Computed values

At the PBEsol level, v(Ti)^{0} (site 2 of 2) in Ti2VRuO6 (space group R3) (40-atom cell, from the pure elements) shows a formation energy of 2.66 eV.
According to r2SCAN, Zr2S (11-20) (space group P-3m1) (14.1 Å film) has a work function of 3.27 eV.